DFT results

ordered MgSn$_{0.25}$Ge$_{0.25}$Si$_{0.5}$N$_{2}$ (P1, triclinic) / PBE / calculated band-gap energy: 2.65 eV
ordered AlP$_{0.5}$As$_{0.5}$ (P-4m2, tetragonal), lattice fixed to that of Ga$_{2}$PAs / rev-vdW-DF2 / calculated band-gap energy: 1.30 eV